We ran GGA-PBEsol on the band of the C-C stretch of CH bonded to two C and Ru (the 3rd highest in wavenumber of 5 such; one mode per cell) at the reacting site after the step RuCp2 → Ru(C5H5)* + C5H5* on Ru(0001) (clean) (cell area 1.0 nm²) (remark: not checked against measurements; the product may have lower forms) and found that its infrared intensity (per cell, field normal to the surface) is 4.0 km/mol.